DFT results

Formula, Symmetry, Case, Functional, Remark, Result
single N2 on free-standing 1L 1H-MoS2 (one molecule) with one Mo and all six of its S neighbours missing, -, -, r²SCAN+rVV10, "r2SCAN+rVV10 missed its lab check on the few such cases measured; the empty opening is metastable; the gas bonds to the opening on its way, and may stay there; the molecule can also react with the sheet", energy relative to the free gas (at the transition state for passing through) 0.036 eV; barrier to pass through the sheet from its physisorption well 0.17 eV
cubic tungsten, "Pm-3n, No. 223", "substitutional antimony impurity, lowest-energy inequivalent site", RPBE on r²SCAN geometries, not checked against measurements, solution energy (against bulk Sb) 1.99 eV
originally bare rutile-type SnO2(110) slab with 2.3 O nm⁻² removed and 2 F added in place of each, -, surface unit cell of 1.29 nm², r²SCAN+rVV10, sensitive to the slab's thickness, shift of the vacuum level from the unmodified surface (against the potential deep in the slab) 0.83 eV
tetragonal titanium trialuminide, "I4/mmm, No. 139", "site-exchange disorder, D0₂₂, long-range order parameter S = 0.50 (S = 1 fully ordered, S = 0 random), ferromagnetic starting moments", LDA on PBEsol geometries, "a cell changed shape, which a film might not allow; relaxed without spin", density of states at the Fermi level 0.58 states/(eV atom); energy above the perfect crystal 0.169 eV/atom
"loss of one H atom from adsorbed CH3CH to the Rh(100) surface, leaving CH2CH* and H*", -, -, optB88-vdW//rev-vdW-DF2, the same calculation in rev-vdW-DF2 missed its lab check, activation barrier from the adsorbed reactant 0.50 eV
β-ZrF4(-111), -, "ligand transfer F* + SnCl4 → Cl* + SnFCl3, which hands Cl to a top Zr atom (originally bonded to 6 F), 1.80 nm² cell", HSE06-D3(BJ)//r²SCAN+rVV10, not checked against measurements, "adsorption energy before reaction (negative if bound) -0.65 eV; reaction energy (from the separated reactants to the separated products) 0.62 eV; reaction energy (from the separated reactants to the adsorbed products, before desorption) -0.18 eV; desorption energy of the gaseous product 0.80 eV"
"Si(111), with one OH on each top Si atom", -, "ordered monolayer of the aminosilane C8H21NSi (O-H* + R-SiMe2(NMe2) → O-SiMe2R* + HNMe2, R = butyl), 3.13 molecules per nm², 2 per cell", optB88-vdW on rev-vdW-DF2 geometries, this kind of calculation missed its lab check; such changes were mostly too negative, "change in work function on coating (the step in the vacuum level, with no band bending) -0.39 eV"
gas-phase ligand exchange Ti(CH3)2Cp2 + BH3 → TiH(CH3)Cp2 + BH2CH3, -, -, r²SCAN-D4//ωB97X-D3(BJ), not checked against measurements, reaction enthalpy at 298 K -46.7 kJ/mol
interstitial H at the coincident interface between θ-phase CuAl2(001) with Al termination and WC-prototype TaN(0001) with Ta termination, -, "1.08 nm² of interface per solute atom, surface cell ratio 3:15, relative rotation 15°, residual TaN strain 0.1% / -3.7%", r²SCAN, "this method missed its lab check; an idealized interface, with no sites tried inside the TaN; the host has moments that may be an artifact; the conductor would break within itself first; the fracture surfaces are metastable", Rice-Wang change in the work of separation per solute atom (negative if embrittling) (solute on the CuAl2 fracture surface) -0.37 eV; change in the work of separation per area (solute on the CuAl2 fracture surface) -0.05 J/m²
α-cristobalite SiO2(101) with 4.9 single silanols per nm², -, "surface O atom (bonded to Si, and to Hf of the adsorbate; 0.3 Å below the adsorbate-free surface's top heavy atom) beside the adsorbed product of the step O-Hf(NEt2)3* + H → O-Hf(NEt2)2* + HNEt2 (earlier: Hf(NEt2)4 binds at O-H and loses NEt2 as HNEt2), coverage 0.61 per nm²", r²SCAN+rVV10, the product may have lower forms, bond length O-Si 1.59 Å; bond length O-Hf (to the adsorbate) 1.97 Å
clean monoclinic ZrO2(-111) slab, -, "surface Zr atom (bonded to 6 O, and to N of the adsorbate; 1.3 Å below the adsorbate-free surface's top heavy atom) beside intact adsorbed NMe3, areal coverage of 0.75 per square nanometer", PBEsol ΔSCF on r²SCAN+rVV10 geometries, "its lab check passed, but had no case like this; its calibration, in a metal, may not carry over; less sure for a transition metal in a compound", "core-level Zr 3d5/2 binding energy (from the vacuum level of the adsorbate-free surface, calibrated to one measured line) 186.39 eV"
(0001) face of beta-Si3N4 carrying 6.0 NH2 sites and 6.0 NH sites per nm², -, "band of the antisymmetric N-H stretch of weakly hydrogen-bonded NH2 bonded to Si (one mode per cell) at the reacting site after the step N-H* + Si(nPr)(OMe)3 → N-Si(nPr)(OMe)2* + MeOH, 1.5 nm² supercell", GGA-PBEsol, not checked against measurements; the product may have lower forms, "infrared intensity (per cell, field normal to the surface) 12 km/mol"